Computed values

Calculations on orthorhombic Co<sub>2</sub>NiSi<sub>2</sub>V (space group Pmc2<sub>1</sub>) with revTPSS yield a DOS within ~0.4 eV of E<sub>F</sub> of 0.813 states/eV per atom, a spin polarisation in the vicinity of the Fermi level of 16.53 % and a maximum spin magnetic moment on a single atom of 0.963 Bohr magnetons.
Calculations on Ti2NbHfO8 (space group Pmmm) (at 16 GPa) with AM05 yield a DOS within ~0.4 eV of E<sub>F</sub> of 0.375 states/eV per atom.
Calculations on cubic gallium antimonide (space group Pa-3) (at 2 GPa) with DFT (LDA) yield a DOS within ~0.4 eV of E<sub>F</sub> of 0.191 states/eV per atom and a ΔH relative to R-3m of -243.2 meV atom⁻¹.
With DFT-PBEsol, we obtain for rhombohedral C<sub>5</sub>Cr<sub>2</sub>Hf<sub>2</sub>Nb (space group R3m) (spins ferromagnetic) a DOS within ~0.4 eV of E<sub>F</sub> of 0.434 states/eV per atom, a spin polarisation in the vicinity of the Fermi level of 29.49 % and a maximum spin magnetic moment on a single atom of 1.401 Bohr magnetons.